Calculated properties

Within r2SCAN+rVV10, C6H16N2O7P2Zn (P-1, triclinic) is found to have an electron density-of-states effective mass of 1.6 m_0, a conduction-band effective DOS at 300 K of 5.1e+19 cm⁻³, an energy distance from the lowest conduction band to the next of 0.44 eV, an effective hole mass of 4.5 m_0, a hole DOS effective mass of 3.8 m_0 and a valence band effective density of states N_v at 300 K of 1.8e+20 cm⁻³.

Sr3ZnAl4O10 (Pca2_1, orthorhombic) was studied in r2SCAN meta-GGA, where its electron density-of-states effective mass equals 0.43 m_0, its conduction-band effective DOS at 300 K equals 7.1e+18 cm⁻³, its energy distance from the lowest conduction band to the next equals 0.51 eV, its effective hole mass equals 10 m_0, its hole DOS effective mass equals 11 m_0 and its valence band effective density of states N_v at 300 K equals 9.3e+20 cm⁻³.

Within r2SCAN meta-GGA, BaZnOS (P3m1, trigonal) is found to have an electron density-of-states effective mass of 0.31 m_0, a conduction-band effective DOS at 300 K of 4.3e+18 cm⁻³, an energy distance from the lowest conduction band to the next of 1.80 eV, an effective hole mass of 1.1 m_0, a hole DOS effective mass of 1.7 m_0 and a valence band effective density of states N_v at 300 K of 5.5e+19 cm⁻³.

Cs4KReO6 (C2/m) was studied in r2SCAN meta-GGA, where its electron density-of-states effective mass equals 1.1 m_0, its conduction-band effective DOS at 300 K equals 3e+19 cm⁻³, its energy distance from the lowest conduction band to the next equals 0.33 eV, its effective hole mass equals 6.4 m_0, its hole DOS effective mass equals 7.8 m_0 and its valence band effective density of states N_v at 300 K equals 5.4e+20 cm⁻³.